DFT results

formula  space group  case  method  remark  axial ⁶³Cu hyperfine coupling b (A∥ = a + 2b) [MHz]
monoclinic HfO2  P21/c  C on O's site next to interstitial Cu, charge 0, spin 1/2, on the O site with 4 Hf at a mean 2.20 Å, about C1 symmetry, nucleus: Cu with 1 C at 1.87 Å, 2 O at 1.91 to 1.98 Å and 3 Hf at 2.59 to 2.72 Å, part of the defect, 1.87 Å from the atom with the most spin  r2SCAN on HSE06 geometries  transition-metal guests' couplings missed their lab check; the orbital term is left out, and may be large  -46.5
quartz (SiO2)  P3221, trigonal  nearest-neighbor Ge_Si–Cu_i pair, charge +2, spin 1/2, about C1 symmetry, nucleus: Cu with 4 O at 1.88 to 2.24 Å, part of the defect and with the most spin  HSE06  transition-metal guests' couplings missed their lab check; the orbital term is left out, and may be large  289
ZnO  -  nearest-neighbor Cu_Zn–Na_Zn pair, charge -1, spin 1/2, about Cs symmetry, nucleus: Cu with 4 O at 1.86 to 2.00 Å, part of the defect and with the most spin  PBEsol on HSE06 geometries  transition-metal guests' couplings missed their lab check; the orbital term is left out, and may be large  171